DFT results

According to DFT (r2SCAN), Mg₂Zn₂S₂SeTe (Pm, No. 6) has a static dielectric constant of 8.3.
At the r2SCAN+SOC level, HgCd₂Sn₂Te₅ (Imm2, No. 44) (remark: doubtful) shows a density of states within about 0.2 eV of the Fermi level of 0.251 states/eV per atom.